## RhNi5Sc6 (Cmmm)
DFT (r2SCAN) results
imaginary part of the interband dielectric function at 3 eV: 10
imaginary part of the interband dielectric function at 5 eV: 11

## NbZr2 (C2/m)
DFT (r2SCAN) results
imaginary part of the interband dielectric function at 3 eV: 18
imaginary part of the interband dielectric function at 5 eV: 9.6

## ScHfSe3 (C2/m)
DFT (r2SCAN) results
imaginary part of the interband dielectric function at 3 eV: 8.2
imaginary part of the interband dielectric function at 5 eV: 6.4

## Bi9La2Sr (P4/mmm)
r2SCAN+rVV10 results
imaginary part of the interband dielectric function at 3 eV: 12
imaginary part of the interband dielectric function at 5 eV: 5.6

## HfZrCTe (P63mc)
DFT (r2SCAN) results
imaginary part of the interband dielectric function at 0.5 eV: 43
imaginary part of the interband dielectric function at 0.75 eV: 35
imaginary part of the interband dielectric function at 1 eV: 28
imaginary part of the interband dielectric function at 1.25 eV: 25
imaginary part of the interband dielectric function at 1.5 eV: 21
imaginary part of the interband dielectric function at 2 eV: 13

## MgScCa2O (P4/mmm)
DFT (r2SCAN) results
imaginary part of the interband dielectric function at 0.5 eV: 26
imaginary part of the interband dielectric function at 0.75 eV: 24
imaginary part of the interband dielectric function at 1 eV: 25
imaginary part of the interband dielectric function at 1.25 eV: 18
imaginary part of the interband dielectric function at 1.5 eV: 13
imaginary part of the interband dielectric function at 2 eV: 9.1

## RhMo3Ti4 (Pmmm)
DFT (r2SCAN) results
imaginary part of the interband dielectric function at 0.5 eV: 91
imaginary part of the interband dielectric function at 0.75 eV: 56
imaginary part of the interband dielectric function at 1 eV: 40
imaginary part of the interband dielectric function at 1.25 eV: 29
imaginary part of the interband dielectric function at 1.5 eV: 26
imaginary part of the interband dielectric function at 2 eV: 22

## MgBiO3 (Pnma)
DFT (r2SCAN) results
imaginary part of the interband dielectric function at 0.5 eV: 24
imaginary part of the interband dielectric function at 0.75 eV: 7.2
imaginary part of the interband dielectric function at 1 eV: 0.71
imaginary part of the interband dielectric function at 1.25 eV: 0.15
imaginary part of the interband dielectric function at 1.5 eV: 0.15
imaginary part of the interband dielectric function at 2 eV: 2.2